First-principles data

## MnZn₃Te₂Se₂ (space group Cmm2, #35)
HSE06 results
remark: not the ground state
enthalpy of formation: -0.68 eV/atom